Boltzmann equation in PET-OMat, on a structure that the potential relaxed and DFT didn't predicts that Au1 Cr1 O4 (space group P-1, triclinic) (temperature: 300, grain: 20) (remark: without scattering by spins) has an average κ$_L$ at 300 K (MLIP, BTE) of 6.75 W/m·K, a lattice thermal conductivity (LTC) along the highest-LTC direction, MLFF-based BTE, 300 K of 9.91 W/m·K, a κ$_L$ along the lowest-κ direction at 300 K (MLIP, BTE) of 2.21 W/m·K, an anisotropy factor κ$_{lat}$(max)/κ$_{lat}$(min) at T = 300 K from the BTE with MLIP force constants of 4.48, a κ$_L$,avg (300 K, isotopically pure, BTE, MLIP) of 6.75 W/m·K and a κ$_L$ along a at 300 K (MLIP, BTE) of 5.22 W/m·K. r2SCAN+rVV10 gives a (0 1 0)-oriented B1 Er1 O3 surface (space group C2/c, monoclinic) a surface energy per unit area of 1.1 J/m². DFT (r2SCAN) predicts that ordered NiGe$_{0.25}$Si$_{0.75}$ (space group P2$_1$/m, monoclinic) has a crystal density of 6.64 g/cm3, a formation energy ΔE$_{cp}$ relative to the most competing phases of 23 meV atom⁻¹, an E$_{coh}$ of 4.97 eV/atom and a density of states at the Fermi energy of 0.26 per eV per atom. DFT (r2SCAN) predicts that the (100) surface of ZrIrBi (space group F-43m) has a surface energy per unit area of 1.7 J/m². DFT (r2SCAN) gives As1 Dy4 S3 (space group Pm-3m, cubic) a K$_0$ of 99 GPa. DFT (r2SCAN) predicts that a (1 1 8)-oriented Bi2 Sr1 Zn1 surface (space group I4/mmm, tetragonal) has a surface energy per unit area of 0.5 J/m². r2SCAN+U predicts that TiP2O7 (space group P21) has a shear modulus μ of 43.7 GPa and an elastic modulus (E) of 109 GPa. DFT (r2SCAN) predicts that ordered Mg$_{0.25}$Cd$_{0.25}$Zn$_{0.5}$O (space group Pmn2$_1$, orthorhombic) has a magnetization M of 0.0 μ_B/atom. DFT (r2SCAN) gives F5 Pd1 Rb2 (space group P4/mmm, tetragonal) a volume per atom of 19 Å3/atom. r2SCANh predicts that Cu1 Lu1 Te2 (space group P3m1, trigonal) has a static dielectric constant κ of 16. Boltzmann equation in the hybrid HSE06 gives Cd1 Cu2 S2 Sn1 Te2 (space group Fmm2, orthorhombic) a relative coherence contribution to the lattice thermal conductivity at 300 K (BTE, HSE06) of 2.67 %, a ratio of maximum to minimum directional lattice thermal conductivity at 300 K from the Boltzmann transport equation with HSE06 of 1.32, a lowest principal lattice thermal conductivity κ$_{lat}$ at T = 300 K with the HSE06 hybrid functional of 2.80 W/m·K, a mean relative phonon linewidth at 300 K (BTE, HSE06) of 3.48 % and a HSE06-BTE ⟨κ$_l$⟩ at 300 K of 3.29 W/m·K. When MgSiO3 (P21/c) is measured, the bulk modulus is 111 GPa (clinoenstatite P21/c). DFT (r2SCAN) predicts that clinoenstatite (MgSiO$_3$) has a K$_0$ of 116 GPa. r2SCAN+rVV10 gives ordered Mg$_{0.5}$Hg$_{0.5}$GeP$_2$ (space group I-4, tetragonal) a formation enthalpy of -0.2 eV/atom. DFT (r2SCAN) gives C1 Si1 Ti2 (space group P6$_3$/mmc, hexagonal) a principal plasma energy ratio ħω_p,mid/ħω_p,max of 1, a flat-surface absorptance averaged over the solar spectrum of 47 %, a daylight transmittance at a film thickness of 10 nm of 25 %, a localized surface plasmon resonance quality factor −ε$_1$/ε$_2$ at 633 nm of 0.00, a spectral reflectance at 633 nm of 47 % and a reflectance contrast between polarisations at 633 nm of 5 points. DFT (r2SCAN) gives a (0001)-oriented Al1 Bi1 O6 Te1 surface (space group P312, trigonal) a surface energy per unit area of 0.8 J/m². DFT (r2SCAN) predicts that a (1 0 3)-oriented Mo1 N2 Y1 surface (space group Pnma, orthorhombic) has a work function of 3.8 eV.